RPBE ΔSCF on r2SCAN+rVV10 geometries predicts that a surface Ta atom (bonded to 3 N, and to N and F of the adsorbate; 0.3 Å above the adsorbate-free surface's top heavy atom) beside reacted NF3 (split into N (on Ta) and 3 × F (on Ta)) on TaN(100) (cubic, clean, distorted) (adsorbed at a surface density of 0.65 × 10¹⁴ per cm²) (remark: its lab check passed, but had no case like this; the thin slab distorts; the surface is metastable, as it has a lower form; the slab is probably too thin, so it may be 0.4 eV off; its calibration, in a metal, may not carry over; other products may be lower) has a binding energy of the Ta 4f7/2 photoemission line (zero at the Fermi level, calibrated using one measured line) of 24.69 eV.

r2SCAN ΔSCF on r2SCAN+rVV10 geometries predicts that a Ta atom (in Cl3H3HfO4Ta; bonded to 4 O, and to O of the surface) of the adsorbed product of the step Ta-O-H* + HfCl4 → Ta-O-HfCl3* + HCl (earlier: TaCl5 binds at O-H and loses Cl as HCl, then H2O replaces the grafted group's Cl with OH, releasing HCl (four times)) on α-cristobalite SiO2(101) with 4.9 single silanols per nm² (coverage 0.61 per nm²) (remark: its lab check passed, but had no case like this; its calibration, in a metal, may not carry over; the product may have lower forms; less sure for a transition metal in a compound) has a Ta 4f7/2 core-electron binding energy (CEBE) from the adsorbate-free substrate's vacuum level on a scale anchored to one measured line of 32.67 eV.

RPBE ΔSCF on r2SCAN+rVV10 geometries predicts that a surface Ta atom (bonded to H and 10 Ta, and to Cl of the adsorbate; 0.1 Å above the adsorbate-free surface's top heavy atom) beside reacted HCl (split into Cl (on Ta) and H (on Ta)) on adsorbate-free Ta(110) (adsorbed at a surface density of 0.81 × 10¹⁴ per cm²) (remark: other products may be lower) has a binding energy of the Ta 4f7/2 photoemission line (zero at the Fermi level, calibrated using one measured line) of 22.15 eV and a Ta 4f7/2 core-level shift with respect to the substrate line of 0.58 eV.